Calculated properties

crystal & symmetry & method & DMC correction to the cohesive energy [eV atom⁻¹] \\
\hline
hexagonal Ca(OH)Cl & P6$_3$mc, no. 186 & diffusion Monte Carlo on cohesion (with LDA's fixed nodes, against r²SCAN) & -0.04 \\
hexagonal Rb$_2$Te & P6$_3$/mmc, no. 194 & diffusion Monte Carlo on cohesion (with LDA's fixed nodes, against r²SCAN) & 0.08 \\
trigonal CaMg$_2$N$_2$ & P$\bar{3}$m1, no. 164 & diffusion Monte Carlo on cohesion (with LDA's fixed nodes, against r²SCAN) & -0.11 \\
olivine-type LiScSiO$_4$ & - & diffusion Monte Carlo on cohesion (with LDA's fixed nodes, against r²SCAN) & 0.01 \\